[GGA-PBEsol] SrCaSn2O6 in P4/mmm: energy of formation = -2.25 eV/atom
[SevenNet-0 (machine-learned potential)] LiAlSe2 (lithium aluminum selenide) in I-42d, tetragonal: energy of formation = -1.10 eV/atom
[optB88-vdW] Sr2CaRhS6 in P21/c, monoclinic: energy of formation = -1.48 eV/atom
[GGA-PBEsol] CsVBr6 in F-43m, cubic: energy of formation = -1.11 eV/atom
[GGA-PBEsol] ordered GaP0.5Sb0.5 in P3m1, trigonal, P3m1 ordered phase, 12% dissimilar pairs: energy of formation = -0.18 eV/atom
[SCAN] KSrHfNbO6 in F-43m: energy of formation = -3.31 eV/atom
[r²SCAN] Ni3Ga2Se2 in R-3m, rhombohedral: energy of formation = -0.28 eV/atom
[LDA] Mn2Zr2CSn2 in I4/mmm, tetragonal (remark: doubtful): energy of formation = -0.40 eV/atom
[GGA-PBEsol] alpha-tungsten carbide: energy of formation = -0.24 eV/atom; vs lab value: formation enthalpy = -9.67 kcal/mol (α, 298.15 K)
[HSE] Mn3P in I-4, tetragonal (remark: doubtful: it includes the strain energy of another functional's geometry): energy of formation = 0.40 eV/atom
[r²SCAN] Zr2Sn2FeCo in P4212 (remark: doubtful): energy of formation = -0.31 eV/atom
[PET-OMAD-S (machine-learned potential)] Hg5SnSe4Te2 in Pmm2, orthorhombic: energy of formation = -0.01 eV/atom
[GGA-PBEsol] pseudobrookite Sc2TiO5: energy of formation = -3.48 eV/atom
[MACE-MPA-0 (machine-learned potential)] MgCd2Sc6Pb3 in C2/m, monoclinic: energy of formation = -0.31 eV/atom
[SOGGA] In4Al3P6Sb in R3m, rhombohedral: energy of formation = -0.21 eV/atom
[r2SCAN+D3(BJ)+SOC] BaRh2Sn in R-3m: energy of formation = -0.47 eV/atom
[LDA] Y3Hg4Al2 in C2/m, monoclinic (remark: doubtful: it includes the strain energy of another functional's geometry): energy of formation = -0.60 eV/atom
[r²SCAN] Y9ZnGa2 in Cmmm: energy of formation = -0.28 eV/atom
[rSCAN] Cs2LiCoC6N6 in Fm-3m, cubic: energy of formation = -0.29 eV/atom
[PET-OMat-S (machine-learned potential)] W2Ni in I4/mcm: energy of formation = 0.08 eV/atom
[r²SCAN] Mn3NiAl4 in Fmmm, orthorhombic: energy of formation = -0.38 eV/atom
[BEEF-vdW] SrMg4O5 in C2/m, monoclinic (remark: doubtful: it includes the strain energy of another functional's geometry): energy of formation = -2.67 eV/atom
[PET-OMat-S+D3(BJ) (machine-learned potential)] Ga5Al3Se7S in P3m1, trigonal: energy of formation = -0.61 eV/atom
[GGA-PBEsol] Cu3AsSeS3 in Aem2, orthorhombic: energy of formation = -0.21 eV/atom